{"compound": "ordered Ba0.5Sr0.5TiO3", "space_group": "P4/mmm, #123", "method": "HSE06", "remark": "doubtful: the cells may differ in a second way, such as a distortion that only some of them made, so their differences needn't come from the stated change", "theoretical E_gap [eV]": 3.3, "observed": "Ba0.5Sr0.5TiO3 (alloy, Pm-3m): optical gap = 3.2 eV (film, spin-coated at 8000 rpm on Si(100), annealed 850 C, reflectance Tauc plot)"}
{"compound": "L12 Pd3Pt", "method": "PET-OMAD-S (machine-learned potential)", "Voigt–Reuss–Hill shear modulus [GPa]": 50.94, "Hill-averaged Young's modulus [GPa]": 141.9, "elastic stiffness c11 [GPa]": 256.6, "elastic stiffness c12 [GPa]": 202.4, "elastic stiffness c44 [GPa]": 77.67, "Poisson's ratio (Hill)": 0.393}
{"compound": "Al1 P2", "space_group": "P6/mmm, #191", "method": "PBE", "volume per atom [Å³/atom]": 16}
{"compound": "LiLaAg2", "space_group": "P4/mmm", "system": "+1.6% uniaxial strain along [110]", "method": "PW91", "density of electronic states g(E) within roughly 0.2 eV on either side of the Fermi level [states/eV per atom]": 0.667, "Fermi-surface average of vF [10⁵ m/s]": 5.144, "strain-induced change in total energy [meV/atom]": 0.515, "uniaxial stress (tension positive) [GPa]": 0.483}